DFT results

Crystal & System & Method & Zero-point energy correction to the barrier relative to the adsorbed reactant [eV] & Zero-point energy correction to the TS energy with respect to the isolated reactants [eV] & ZPE correction to E$_{ads}$ (before reaction) [eV] & Zero-point vibrational energy (ZPVE) contribution to the reaction energy from isolated reactants to product [eV] \\
\hline
(2×1)-reconstructed Si(100) surface with each dimer atom capped by a single F & etch step (*Ge)(*Si)(*SiF)SiF + HF(g) → (*Ge)(*SiF)SiF2 + *SiH (HF breaking the Si-Si back bond; Ge in place of one of the site's Si neighbours), cell area 1.18 nm² & r²SCAN+rVV10 & -0.09 & -0.04 & 0.05 & 0.02 \\